Calculated properties

CaAgSb in P-6m2 by PBEsol -> bulk modulus 50 GPa
La$_{2}$CoPtGa$_{4}$Al$_{8}$ in I4/mmm by PET-OMat-S (machine-learned potential) -> bulk modulus 84 GPa
Li$_{2}$Lu$_{2}$Pd$_{2}$SiGe in R3m by PBEsol -> bulk modulus 107 GPa
ZrOs$_{2}$Sn in Fm-3m by PBEsol -> bulk modulus 237 GPa